Calculated properties

Formula; Symmetry; Case; Theory; Remark; Result
Hf1 O4 Ti1; -; slab cut parallel to the (001) plane, thickness ≈ 7 Å, indices referred to the ordered cell; WC; -; E_vac − E_CBM 4.06 eV
O4 Ti1 Zr1; No. 31; (100) face, film thickness 3.9 Å; PBE+U; doubtful: it includes the strain energy of another functional's geometry; E_surf 0.48 J/m^2
Pb1 Te2 Zn1; No. 186; -; DFT (LDA); -; lowest ω_opt(Γ) (< 0 if imaginary) 13.15 1/cm
Mn1 P1 S3; No. 12; 2D sheet, 1L; rev-vdW-DF2; not the ground state; heat of formation -0.40 eV atom⁻¹
Al2 N4 Nb1 O2 Ta1; No. 1; C_N (site 3 of 4), 1 out of 12; DFT-PBE; doubtful: it includes the strain energy of another functional's geometry; energy of substitution 3.77 eV
Mg2Pb2SSe3; P1; neutral S vacancy (next to 2 Mg and 4 Pb), 32-atom cell, from the pure elements; DFT (r2SCAN); -; energy of formation 2.82 eV
TaWSe4; -; neutral Se vacancy (next to 1 Ta and 2 W) in a sheet, 36-atom cell; vdW-DF; -; WF 5.44 eV
B2 Fe1 Zr2; No. 127; C_B, 12.5% C doping; DFT-PBE; -; "lattice parameter along the a axis 6.036 Å; unit-cell edge length c 3.444 Å; average distance from the impurity site to its closest neighbour 1.719 Å; change in average atomic volume -1.211 %"